First-principles data

- RhAg3Cu4 [P2/m]: PET-OMAD-S (machine-learned potential) volume 13.7 Å³ per atom
- Hf2ZrSnS8 [P1], P = 1.5 GPa: evGW@r²SCAN calculated smallest direct gap 1.833 eV
- Fe3Se [Cmcm]: r2SCAN meta-GGA longitudinal speed of sound in a polycrystal 4.507 km/s, transverse speed of sound in a polycrystal 2.224 km/s, elastic Debye temperature 307.5 K
- LaScAl2O6 [Imm2], (001)-plane biaxial strain: -0.8%: r2SCAN meta-GGA longest distance from Sc to its first shell of neighbours 2.177 Å, strain normal to the (001) plane 0.464 %
- Sc2ZrNiCu2Al3 [Amm2], (100)-plane biaxial strain: +0.75%: r2SCAN meta-GGA volume 16.3 Å³ per atom
- In5GaP6 [P3m1]: PET-OMat-S (machine-learned potential) shear modulus (Hill average) 32.76 GPa, Young's modulus (Hill average) 83.11 GPa, elastic constant C11 105.4 GPa, elastic constant C12 42.19 GPa, elastic constant C13 29.37 GPa, elastic constant C33 126.3 GPa
- Cd3PdGa3Sn2 [P-62m]: PET-MAD-S 1.6 (machine-learned potential) shear modulus (Hill average) 4.06 GPa, Young's modulus (Hill average) 11.91 GPa, elastic constant C11 63.06 GPa, elastic constant C12 61.94 GPa, elastic constant C13 54.18 GPa, elastic constant C33 78.63 GPa
- Ni3AuSn2 [P6/mmm], P6/mmm order with 33% unlike pairs: mBEEF (remark: doubtful: it includes the strain energy of another functional's geometry) formation energy -0.18 eV per atom
- Cu2MnGeS4 [I-42m]: r2SCAN meta-GGA lattice constant a 5.389 Å, lattice constant c 10.46 Å, density 4.188 g/cm³, mean distance to the nearest neighbour 2.280 Å, shortest distance from Cu to its first shell of neighbours 2.291 Å, longest distance from Cu to its first shell of neighbours 2.291 Å; vs experimental value: Cu2MnGeS4 (orthorhombic, Pmn21): density = 4.11 g/cm³ (X-ray density)
- Ca2HfBiO6 [P21/c]: DFT (PBEsol) formation energy -2.62 eV per atom
- MgCo2In [P4/mmm]: MACE-MPA-0 (machine-learned potential) bulk modulus 104 GPa
- CuAuBi2Te6 [Cm], +2.4% axial strain in the [001] direction: HISS+SOC (remark: doubtful: the gap is so narrow that the bands may be crossed or inverted) calculated band gap 0.13 eV